According to MS2, HfTi₂NiSi₄ in #6 (remark: doubtful: it includes the strain energy of another functional's geometry) has a ΔE_mix vs. Pm Ti₃NiSi₄ and Pm Hf₃NiSi₄ of 29.20 meV/atom.